## PuLiK2Cl5 (Cmc21, #36)
r²SCAN+U results
E_f: -2.20 eV/atom